Computed values

Q: What does rVV10 give for monoclinic WMo3S3Te5 (#8) (shear strain of +2.4% between the [010] and [001] directions)?
A: The effective mass of electrons is 0.64 m0.

Q: What does LDA give for buetschliite (K2CaC2O6) ((0001)-plane biaxial strain: -3%)?
A: The effective mass of electrons is 0.83 m0.

Task: estimate the MS2 result for a 2D slab of In3GaSe3S (in-plane εxx = εyy = +1.5%).
Answer: effective mass of electrons 0.22 m0

Q: What does mBJ give for rhombohedral HfSiC2 (#160)?
A: The effective mass of electrons is 0.75 m0.

Q: What does PBE give for orthorhombic NaLiAl2O4 (#20)?
A: The effective mass of electrons is 0.46 m0.

Q: What does LDA give for InGaO3 (P63/mmc)?
A: The effective mass of electrons is 0.21 m0.

Task: estimate the mBJ result for clinoenstatite (MgSiO3) (#14) ((010)-plane biaxial strain: +0.8%).
Answer: effective mass of electrons 0.49 m0

Task: estimate the LDA result for SnGe3Se4 (Pm).
Answer: effective mass of electrons 0.21 m0

Task: estimate the PBEsol result for orthorhombic BaPbTi2O6 (#25) (in the unit cell of BaPbZr2O6) (remark: doubtful).
Answer: effective mass of electrons 0.90 m0

Task: estimate the PBE result for rhombohedral Zn2Ga3AlO8 (#166).
Answer: effective mass of electrons 0.27 m0

Q: What does LDA give for monoclinic Cd4S2SeTe (#8) (remark: doubtful: the gap is so narrow that the bands may be inverted)?
A: The effective mass of electrons is 0.05 m0.

Task: estimate the rSCAN result for a 2D slab of Bi2Sb4Te9 (in-plane εxx = εyy = +1%).
Answer: effective mass of electrons 0.11 m0

Q: What does SCAN give for rhombohedral Sc3In3GaN7 (#160) ((0001)-plane biaxial strain: +1.5%)?
A: The effective mass of electrons is 0.34 m0.

Task: estimate the r2SCAN result for monoclinic Ge5SnN8 (#6) ((100) biaxial strain, ε∥ = +1%, ε⊥ = 0).
Answer: effective mass of electrons 0.22 m0

Task: estimate the GLLB-SC result for a 2D slab of GeSb2SeTe3.
Answer: effective mass of electrons 0.12 m0

Task: estimate the rev-vdW-DF2 result for YIn2Al2N5 (Cm) (+2% uniaxial strain along [010]).
Answer: effective mass of electrons 0.22 m0

Q: What does r2SCAN+D3(BJ) give for tetragonal BiOBr (#129) (+1.5% strain along [100], no Poisson relaxation)?
A: The effective mass of electrons is 0.37 m0.

Q: What does r2SCAN+D4 give for rhombohedral BiSbSe3 (#160)?
A: The effective mass of electrons is 0.15 m0.

Q: What does PBEsol give for tetragonal Na4SSe (#123) ((001)-plane biaxial strain: -1%)?
A: The effective mass of electrons is 0.25 m0.

Task: estimate the GLLB-SC result for monoclinic Ga5AlP6 (#8) ((001)-plane biaxial strain: +2%).
Answer: effective mass of electrons 0.19 m0

Q: What does PBE give for tetragonal LiLaTe2O8 (#82)?
A: The effective mass of electrons is 0.49 m0.

Q: What does PBE+SOC give for a sheet of CdZnF4 (+3.6% uniaxial strain along a shortest lattice vector)?
A: The effective mass of electrons is 0.55 m0.

Q: What does PBE+D3(BJ) give for monoclinic Bi4Se3Te3 (#6) ((001)-plane biaxial strain: +1.5%) (remark: doubtful: the k-points may have missed a band edge, or a crossing of bands)?
A: The effective mass of electrons is 0.15 m0.

Task: estimate the PBE+D3(BJ) result for tetragonal Ag2PbSnSe4 (#82).
Answer: effective mass of electrons 0.39 m0